{"formula": "loss of one Cl atom from adsorbed MoOCl4 to the Mo(110) surface, leaving MoOCl3* and Cl*, at a boron precoverage of 23.2 atoms per nm²", "case": "1.12 nm² cell", "xc": "optB88-vdW//rev-vdW-DF2", "remark": "the same calculation in rev-vdW-DF2 missed its lab check on clean surfaces' barriers", "reverse activation barrier from the separately adsorbed products [eV]": 1.93, "energy of the transition state relative to the gas-phase reactant [eV]": -1.91}